Calculated properties

Crystal & Case & Theory & Remark & Result \\
\hline
one H2 molecule on free-standing monolayer h-BN with a divacancy & at the physisorption minimum & HSE06-D3(BJ) on r²SCAN+rVV10 geometries & the molecule can also react with the sheet & theoretical electronic bandgap at the Gamma point (periodic sheet, 70 atoms) 3.49 eV \\
one CO molecule on free-standing pristine hexagonal bilayer SiO2 & in its well within the opening & HSE06-D3(BJ) on r²SCAN+rVV10 geometries & - & theoretical electronic bandgap at the Gamma point (periodic sheet, 84 atoms) 6.76 eV \\